Calculated properties

regular Si-O bond near the interface of Si4O5N2 on Si(001), 0.7 Å into the Si from interface 1, total charge 0, reaction: Si-O + HF → Si-F + H-O / hybrid DFT (HSE06) (remark: one path at one site in one model; not checked against measurements) / energy of the initial state relative to the neutral site alone and HF in the gas: 0.52 eV / energy of the transition state relative to the neutral site alone and HF in the gas: 0.94 eV / energy of the final state relative to the neutral site alone and HF in the gas: -0.58 eV
a-In–Ga–Zn–O with cation ratio In:Ga:Zn = 3:2:1, H atom (of a hydroxyl; nearest O at 0.984 and 1.76 Å; its O has In at 2.04 Å (which has 5 O), In at 2.16 Å (6 O)) at interstitial H (charge -1; as a hydroxyl; nearest metals In at 2.6 Å, In at 2.7 Å, In at 2.9 Å, In at 2.9 Å and Ga at 3.2 Å) / HSE06 on r²SCAN geometries (remark: such values missed their lab check, which had only other elements; a learned potential made the glass; it may ionize in a larger cell; metals trap two of the electrons, and in HSE06 such forms are almost never as stable as charge +1) / quadrupole coupling C_Q of ²H: 0.232 MHz / field-gradient asymmetry η: 0.09
Ru(0001), with a quarter layer of O in hcp hollows (2×2), C atom (bonded to F and 2 C, and to Ru of the surface; one of 2 alike) of intact adsorbed hexafluorobutadiene, coverage 0.99 per nm² / r²SCAN ΔSCF on r²SCAN+rVV10 geometries (remark: its lab check passed, but had no case like this; at best metastable, as a reacted form is lower; a bond of the surface opens) / core-level C 1s binding energy (from the Fermi level, calibrated to one measured line): 286.04 eV
HF-promoted aqueous Si–F hydrolysis in SiH₂(SiH₃)–F (a model cluster for Si after halogen etching), microsolvated by 3 extra waters, 1 mol/L etchant, associative route / LC-ωPBE-D3(BJ)/SMD//B3LYP-D4 (remark: this method missed its lab check; no saddle was found, so a constrained structure stands in for it) / Gibbs energy of the first transition state relative to the separated reactants (Si-O forms, 25 °C): 37.3 kJ/mol
polar Pca2₁ HfO₂ containing Ca on 3.12% of cation sites together with compensating O-site vacancies on 1.56% of O sites, film orientation (001), +2% biaxial strain, single quasi-random Hf₃₁CaO₆₃ supercell, lowest unconstrained path located for switching 32 formula units / DFT-PBEsol (remark: not checked against measurements; the path passes a structure below both polar states; its saddle is one of uniform reversal) / switching barrier: 14.9 meV per formula unit
wurtzite-type Al₀.₇₅Sc₀.₂₅N with boron substituted on 8.33% of the cation sites, film orientation (0001), -3% biaxial strain, single quasi-random Al₃₂Sc₁₂B₄N₄₈ supercell, lowest unconstrained path located for switching 48 formula units / DFT-PBEsol (remark: not checked against measurements) / switching barrier: 45.4 meV per formula unit
polar Pca2₁ ZrO₂ containing Sr on 3.12% of cation sites together with compensating O-site vacancies on 1.56% of O sites, (111) film, -3% biaxial strain, one Zr₃₁SrO₆₃ SQS / r²SCAN+rVV10 / volume per cation site: 32.97 Å³ / mean polar displacement of the anions from their fluorite sites: 0.305 Å / mean in-plane stress (positive if tensile): -12.3 GPa
4H-carborundum, Hg on the Si site, Si_h site, net magnetic moment 3 μB when the charge is +1 and 2 μB when it is 0 / HISS (remark: such values missed their lab check) / emission width at 0 K (electron capture at charge +1): 0.33 eV / emission width at 0 K (hole capture at charge 0): 0.31 eV